We ran HSE06 ΔSCF on r²SCAN+rVV10 geometries on an N atom (in a molecule with no bond to the surface; bonded to 3 H; accepting an H bond from O, donating an H bond to O) of intact adsorbed NH3 on α-cristobalite SiO2(101) with 2.4 OSiMe3 and 2.4 OH per nm² (coverage 0.61 per nm²) (remark: its lab check passed, but had no case like this; one of several forms of this termination) and found that its core-level N 1s binding energy (from the vacuum level of the adsorbate-free surface, calibrated to one measured line) is 404.47 eV. We ran RPBE//rev-vdW-DF2 on the reaction SiH3Cl* → SiH2Cl* + H* on Si-terminated tetragonal MoSi2(112) precovered with 19.4 Mo per nm² (1.24 nm² cell) (remark: not checked against measurements; an adsorbed state may be short-lived; it may split as it lands) and found that its reaction energy (each species adsorbed separately) is -2.24 eV.